Formula	Space group	System	Functional	Remark	Result	expt.
HfPtGe2	Pmn21, orthorhombic	(100) face, 7.7 Å slab	DFT (LDA)	-	work function 4.66 eV	-
Nb3V	Pmma, orthorhombic	(100) face, 4.8 Å slab	DFT-PBEsol	-	surface energy 2.46 J/m²	-
Cu3In2AlO6	C2/m, monoclinic	(100) face, 5.1 Å slab	DFT-PBEsol	-	mean distance to the nearest neighbour 1.893 Å; distance between the film's outermost nuclei 3.400 Å; shortest distance between two atoms 1.810 Å	-
LiPF6	R-3, rhombohedral	neutral V_F, +3% biaxial epitaxial strain on (0001) (ordered-phase indexing), 32-atom simulation cell	HSE06@PBE	-	calculated widest gap near the Fermi level 4.282 eV; calculated gap between filled and empty levels 3.385 eV; net spin moment of the cell 1 μB; largest spin moment on one atom 0.298 μB	-
Ge2SbGaTe5	P3m1, trigonal	neutral V_Te (next to 3 Ga and 3 Ge), 36-atom simulation cell	rev-vdW-DF2	-	mean outward shift of the defect site's first shell of neighbours 0.119 Å; largest shift of a host atom 0.169 Å	-
Sn2SeS3	-	neutral S vacancy in a sheet, 36-atom cell	HSE06@PBE	-	calculated widest gap near the Fermi level 1.082 eV; calculated gap between filled and empty levels 1.082 eV	-
RhPb2	I4/mcm, tetragonal	-	DFT-PBEsol	-	lattice constant a 6.672 Å; lattice constant c 5.830 Å; density 13.24 g/cm³; mean distance to the nearest neighbour 2.887 Å; shortest distance between two atoms 2.887 Å	a = 6.664, c = 5.865 Å (C16 type)
KCd4P3	R-3m, rhombohedral	neutral P_Cd (3-fold site), -3% biaxial (0001) strain, 32-atom supercell, elemental reference states	r2SCAN+D3(BJ)	doubtful: it includes the strain energy of another functional's geometry	formation energy 1.65 eV	-